{"formula": "WMoP2I2", "sg": "Pmc21", "case": "+1% [001] uniaxial strain", "xc": "rev-vdW-DF2", "volume [Å³ per atom]": 22.2}